First-principles data

rev-vdW-DF2//r²SCAN+rVV10 predicts that the reaction SiH2(NEt2)2 → SiH(NEt2)2* + H* (SiH2(NEt2)2 = bis(diethylamino)silane) at a full inhibitor layer of aniline (bound by aniline → C6H6N* + ½ H2; 2.6 per nm²) on bare Mo(110) (1.54 nm² cell) (remark: not checked against measurements; a product has no bond to the surface, and might desorb) has a reaction energy with the products still adsorbed, referenced to the separated reactants of 0.74 eV.
harmonic transition-state theory on rev-vdW-DF2 gives CH3C(CH2)CH3* dissociation to CH3C(CH)CH3* + H* at the (111) surface of rhodium (remark: this method missed its lab check on barriers) a log10 of the rate constant of the forward reaction in s⁻¹ at 200 °C of 9.8, a log10 of the rate constant of the forward reaction in s⁻¹ at 300 °C of 10.4, a log10 of the rate constant of the forward reaction in s⁻¹ at 400 °C of 10.8, a log10 of the reverse rate constant in s⁻¹ at 300 °C, per site at unit coverages of 8.2 and a log10 of the reaction probability per gas-surface collision at 300 °C of 0.0.